Calculated properties

Calculations on electrons in KTbS2 (space group R-3m) with HSE06 yield a peak τ-scaled power factor σS²/τ at 300 K of 12 ×10¹⁰ W/(m K² s), a peak τ-scaled power factor σS²/τ at 600 K of 34 ×10¹⁰ W/(m K² s) and a peak τ-scaled power factor σS²/τ at 900 K of 62 ×10¹⁰ W/(m K² s).